Computed values

formula & symmetry & system & method & negative of the reaction energy with solid lithium [eV per Li atom] & relative mass increase Δm/m$_0$ for the first Li uptake step [%] \\
\hline
Cu$_3$Mg$_4$HfO$_{12}$ & Im$\bar{3}$, No. 204 & species: Li & DFT (r2SCAN) & 3.56 & 3.2 \\